[GGA-PBEsol] ordered K0.6Na0.4Cl (Immm), (100) facet, slab thickness = 4.2 Å: surface energy = 0.20 J/m^2
[GGA-PBE] Ni3In2Sb2 (Cm), (010) facet, slab thickness = 4.1 Å: density of states within about 0.2 eV of the Fermi energy = 0.675 states/eV per atom